DFT results

Within PBEsol, the band of the rock of CH3 bonded to C (mixed with the Si-O stretch of O bonded to Al and Si; the 2nd highest in wavenumber of 5 such; 3 modes per cell) at the reacting site after the step O-SiMe3* + [AlMe2(OiPr)]2 → O-Al2Me3(OiPr)2* + SiMe4 (earlier: SiMe3(NMe2) binds at O-H and loses NMe2 as HNMe2) on α-cristobalite SiO2(101) with 4.9 single silanols per nm² (1.6 nm² cell) (remark: not checked against measurements; the product may have lower forms) is found to have an IR intensity per cell with the field normal to the surface of 200 km/mol. Within optB86b-vdW on r²SCAN geometries, Cu migration by the vacancy mechanism in Pd2Si [P-62m] (on Pd's site, paired with a vacancy of Pd) (remark: not checked against measurements; activation energies built on it missed their lab check) is found to have an energy barrier for migration parallel to [001] of 0.94 eV, an upper bound on the migration barrier for three-dimensional diffusion of 1.04 eV and an energy of the highest solute–vacancy exchange transition state above the lowest-energy solute–vacancy pair of 0.84 eV. Within DD-r²SCAN, the (N(Ge)–C(Ge)) defect complex in diamond-cubic Ge [Fd3̄m] (net spin 0 μB at charge -1 and 1 μB at charge -2, in a metastable form at charge -1) (remark: it has rearranged away from the named sites; one charge is never the lowest (negative U); depends on the cell's size) is found to have a configuration coordinate displacement ΔQ for the -1/-2 transition of 2.22 amu^½ Å and a largest shift in atomic position between the relaxed -1 and -2 charge states of 0.10 Å. Within LAK on r²SCAN geometries, an O atom (bonded to 3 Ga; 2.71 Å from the defect) at an O vacancy holding one H (charge +1; as H on metal; the missing O was bonded to 3 Ga; nearest metals Ga at 1.9 Å, Ga at 2.1 Å, Ga at 2.1 Å, Ga at 3.0 Å and Ga at 3.2 Å) in amorphous Ga2O3 (remark: such values missed their lab check; a learned potential made the glass) is found to have a C_Q(¹⁷O) of 5.95 MHz. Within HSE06, Ptᵢ in gamma-InSe [R3m] (with the pure elements as reservoirs) (remark: a lower state may be missing; a hybrid suits this metal reservoir poorly; not checked against measurements) is found to have a formation energy ΔEf with the Fermi level at the center of the bandgap of 0.24 eV, a most stable charge state with the Fermi level at midgap of 0.00 e and an energy of formation for net charge 0 with the electron chemical potential at the VBM of 0.24 eV. Within r²SCAN ΔSCF, a C atom (bonded to 6 Ta at 2.18 to 2.24 Å; 3.1 Å from the defect's centre; 2.2 Å into the electrode from the electrode's outer plane) at a C vacancy (4.4 Å into the electrode from the electrode's outer plane) in a stack of metal-insulator-metal stack (monoclinic HfO₂(001), TaC(001) electrodes) (remark: atoms' shifts narrowly missed their lab check; one small model of the interface; the stack has a lower, rebuilt form) is found to have a ΔEB(C 1s) relative to the same atom in the defect-free system of 0.14 eV. Within r²SCAN+rVV10, a 2-atom Bi cluster on bare CoSi2(111), ending in a Si-Co-Si trilayer (lowest form found, unreacted with the surface) (remark: this method missed its lab check) is found to have an Eb = [n E_adatom/slab − E_cluster/slab − (n − 1) E_slab]/n of -0.35 eV, a detachment energy of one atom to an isolated adatom of -0.69 eV and an average energy per atom needed to remove all atoms of the cluster from the surface to vacuum as free atoms of 3.45 eV. Within ωB97M-V//r²SCAN+rVV10, CH4 adsorbed on fluorinated wurtzite ZnO(0001), with 5.6 bridging F per nm² (coverage 0.92 per nm², intact) (remark: not checked against measurements; the slab has an unscreened polarization field) is found to have an adsorption energy (negative if bound) of -0.33 eV. Within r²SCAN on r²SCAN+rVV10 geometries, an O atom (in OH; bonded to H, and to 3 Cu of the surface) of reacted HNO3 (split into NO2 (on Cu) and OH (on Cu)) on bare Cu(111) slab (coverage 1.14 per nm²) (remark: other products may be lower) is found to have an atoms-in-molecules (AIM) charge on O in the ground state of -1.26 e, a q_Bader(O) with the core hole (hole charge included) of -0.86 e and a change in adsorbate Bader electron population from the ground state to the core-hole state (overestimates electron transfer) of 0.49. Within rev-vdW-DF2, CF₃CHO adsorbed on Ir(111) already carrying 3.9 N adatoms per square nanometre (1.03 nm² cell) (remark: this method missed its lab check on clean surfaces) is found to have an adsorption energy E_ads (negative = bound) of -0.77 eV and a change in adsorbate binding energy from the clean surface (positive = weakened, negative = strengthened) of 0.36 eV. The reaction Si-N + H2 → Si-H + H-N of one molecule with one Si-N bond in a-SiCN:H with 21 at.% H (modeled as Si₄₆N₃₂C₂₆H₂₈) (at one 1.74 Å bond picked as typical, with the attacked Si bonded to 2 N and 2 C, and the leaving N to 3 Si at angles of 90° and 129° to the bond) was studied in PBE0-D3(BJ) on r²SCAN+rVV10 geometries (remark: the glass is a bond-switching model; this glass's gap and easiest reactions may be those of defects; the highest of 2 saddles; the attacked bond doesn't fully break), where its calculated zone-centre energy gap of the cell at the reaction's saddle point equals 3.45 eV. Within r²SCAN on r²SCAN+rVV10 geometries, a Ti atom (bonded to 4 I, and to 3 O of the surface) of intact adsorbed TiI4 on clean (0001)-oriented α-Al₂O₃ surface (coverage 0.73 per nm²) (remark: partly dissociated, with a bond stretched by over 18%; at best metastable, as a reacted form is lower; less sure, as electrons probably drifted into a level that the hole pulls down) is found to have a q_Bader(Ti) with the core hole (hole charge included) of 1.62 e and a change in adsorbate Bader electron population from the ground state to the core-hole state (overestimates electron transfer) of 0.47. An In atom (bonded to 6 O; 3.26 Å from the defect) at interstitial H (charge +1; as a hydroxyl; nearest metals In at 2.6 Å, In at 2.6 Å, Zn at 2.7 Å, In at 2.8 Å and In at 3.3 Å) in amorphous phase of In-Ga-Zn-O with 10:1:1 cation stoichiometry was studied in r2SCAN (remark: not checked against measurements; a learned potential made the glass; without the cell's charged background, about 0.2 eV higher per unit of positive charge; with the core hole its sign may differ), where its initial-state chemical shift of the In 1s binding energy from its mean in the defect-free film equals -0.27 eV and its In 1s binding energy shift in the initial-state approximation, relative to the same atom without the defect equals 0.17 eV. Within ωB97M-V/SMD//B3LYP-D4, the second transition state in the aqueous cleavage of the Si-O bond of SiH(GeH3)2-OH (a cluster model of SiGe) by HF2⁻ (3 further explicit waters, etchant at 1 mol/L, associative path; at this point: Si-O breaks and 2 H transfers) is found to have a Si-O Wiberg bond order (bond to the leaving group) of 0.38, a net atomic charge of the silicon centre from intrinsic atomic orbitals of 0.84 e and an IAO-derived partial atomic charge on the O being displaced of -0.79 e. a Si vacancy near the Si₃N₄/Si(001) interface (9.3 Å into the Si from interface 1, at a site bonded to 4 Si) was studied in TASK (remark: one site in one model; one charge is only metastable; the same calculation in HSE06 missed its lab check), where its Fermi energy relative to the Si VBM at which charge states +2 and +1 are equally stable equals -0.40 eV. Within rev-vdW-DF2, one Rh atom adsorbed on a monolayer of h-BN (remark: the same calculation in r2SCAN+rVV10 missed its lab check on metal adatoms) is found to have an adatom adsorption energy E_ads (gas-phase atom as zero, negative if bound) of -1.355 eV.